crystal; system; functional; remark; result
alpha-alumina; defect pair of C substituting for Al and a H interstitial, charge +2, C1 symmetry, local vibrational mode: the 5th highest of 6, a bend or wag of H across its bond to O; r2SCAN meta-GGA; may depend on the cell's size and k-points; "share of the mode's kinetic energy (on the defect's H) 0.91; share of the mode's kinetic energy (on an O 1.01 Å from the defect's H) 0.06; angle of the motion from the c axis (for the defect's H) 88 degrees"
gaseous (tert-butylimido)tris(ethylmethylamido)tantalum (Ta(NtBu)(NEtMe)3); Ta atom (bonded to 4 N), isolated gas-phase molecule; r2SCAN ΔSCF on r2SCAN+rVV10 geometries; "its lab check passed, but lacked some of these elements; its calibration, in a metal, may not carry over; less sure for a transition metal in a compound"; core-level Ta 4f7/2 binding energy (from the vacuum level, calibrated to one measured line) 28.94 eV